Computed values

At the r2SCAN+rVV10 level, a ferroelectric Pca2_1 Hf0.5Zr0.5O2(001) film sandwiched between Mo(110) electrodes under short-circuit conditions (8 cation planes, ordered alloy, bcc Mo in-plane strained to the film, abrupt interfaces and one domain, polarization from a cubic fluorite reference pointing toward the top interface, single O atom inserted between cation planes 6 and 7 from the bottom, one per 79 Å², neutral) (remark: not checked against measurements) shows a number of electrons that the defect gives the bottom electrode's own atoms (Bader) of -0.09, a number of electrons that the defect gives the top electrode's own atoms (Bader) of -0.46 and a Bader charge of the added O of -1.26 e.

According to LAK on r2SCAN geometries, an O atom (bonded to 2 Ga and 1 Zn; 2.73 Å from the defect) at an O vacancy holding one H (charge +1; as H on metal; the missing O was bonded to 2 Ga and 1 Zn; nearest metals Ga at 1.7 Å, Zn at 2.2 Å, Ga at 2.9 Å, Ga at 3.0 Å and Zn at 3.3 Å) in amorphous multicomponent oxide with In, Ga and Zn cations in a mole ratio of 1:2:1 (remark: such values missed their lab check; a learned potential made the glass; includes a lasting rearrangement of the glass) has a quadrupole coupling C_Q of ¹⁷O of -4.80 MHz.

According to binary-encounter-Bethe (BEB) theory on Hartree-Fock orbitals with an ωB97M-V threshold, gaseous MnCp(CO)2(N2) (name: dicarbonyl(cyclopentadienyl)(dinitrogen)manganese) (remark: not checked against measurements) has a total electron-impact ionization cross section at 50 eV of 18.8 Å², a total electron-impact ionization cross section at 70 eV of 20.9 Å², a total electron-impact ionization cross section at 100 eV of 21.2 Å², a total electron-impact ionization cross section at 200 eV of 18.0 Å², a total electron-impact ionization cross section at 500 eV of 11.2 Å² and a total electron-impact ionization cross section at 1000 eV of 6.97 Å².

According to RPBE, substitutional C on the Si site at the Σ3 (111)[1-10] symmetric tilt grain boundary in NiSi2 (fluorite structure) (one impurity atom per 0.88 nm²) (remark: not checked against measurements) has a segregation energy from its most stable form, off the lattice sites beside an empty Si site, in bulk NiSi2 (negative if bound) (most stable site) of -0.18 eV.